Formula	System	Theory	Remark	Activation barrier from the separately adsorbed reactants [eV]
*CCHCHCCHCHC + *O → *CCHCHCCHCC + *OH on Rh(211)	-	optB88-vdW//rev-vdW-DF2	the same calculation in rev-vdW-DF2 missed its lab check	1.45
reaction Ir(MeCp)(chd)* + H* → Ir(chd)* + MeCpH* on Ir(211)	MeCpH: 1-methylcyclopentadiene, chd: 1,3-cyclohexadiene	optB88-vdW//rev-vdW-DF2	the same calculation in rev-vdW-DF2 missed its lab check; the saddle is only one stage's, and another may be higher; DFT didn't follow the whole path	2.22
reaction Ru(acac)2(CO)2* + O* → Ru(acac)2(CO)* + CO2* on Ru(0001)	acac: acetylacetonate	rev-vdW-DF2	this method missed its lab check; only an estimate, as no saddle converged	1.18
the reaction CH3C(CH2)O* + O* → CH3C(CH)O* + OH* on Mo(110)	-	r2SCAN+rVV10//rev-vdW-DF2	the same calculation in rev-vdW-DF2 missed its lab check	1.37